First-principles data

Y$_{4}$RhSn$_{8}$ in Pmm2 by r²SCAN => DOS(E$_{F}$) 0.42 per eV per atom
CaLaMnRuO$_{6}$ in Pc by r²SCAN+U => electron density-of-states effective mass 0.56 m_0, 300 K effective density of conduction-band states N$_{C}$ 1.1e+19 per cm³, energy separation to the next conduction band of the same spin 0.02 eV, ΔE from CBM to opposite-spin CBM 2.04 eV, hole eff. mass 0.80 m_0, DOS effective mass m*$_{DOS}$ (holes) 1.7 m_0
InTi$_{3}$Se$_{6}$ in P$\bar{3}$m1 by r²SCAN+rVV10 (remark: elastically unstable) => second-order elastic constant C$_{11}$ 107 GPa, second-order elastic constant C$_{12}$ 32.5 GPa, second-order elastic constant C$_{13}$ 17.3 GPa, second-order elastic constant C$_{33}$ 49.0 GPa, second-order elastic constant C$_{44}$ -0.4 GPa, second-order elastic constant C$_{14}$ -5.2 GPa
Nb$_{2}$PdSn in Immm by r²SCAN => electric field gradient V$_{zz}$ at Nb 3.37 ×10²¹ V/m², η of the EFG at Nb 0.42, size of the Nb NMR quadrupolar coupling C$_{Q}$ 26.1 MHz, highest nuclear quadrupole resonance frequency of niobium 4.28 MHz, electric field gradient V$_{zz}$ at Pd -9.20 ×10²¹ V/m², η of the EFG at Pd 0.11
RaSrBiI in R3m by r²SCAN+rVV10 => mean atomic volume 45.2 A^3/atom
Na$_{2}$SrV$_{3}$O$_{9}$ in P2$_{1}$/c by r²SCAN+U => E$_{form}$ -2.60 eV atom⁻¹
Zr$_{3}$Zn$_{2}$Al$_{4}$ in C2/m by r²SCAN => ratio of absorption cross-section to particle volume for a small sphere suspended in water at wavelengths of 400 to 700 nm 12 μm²/μm³, ratio of absorption cross-section to particle volume for a small sphere suspended in water at wavelengths of 700 to 1350 nm 5.7 μm²/μm³
ScRhGe in P4/nmm by r²SCAN => L* value 76, a* -5, b* value 2, chroma (C*$_{ab}$) 5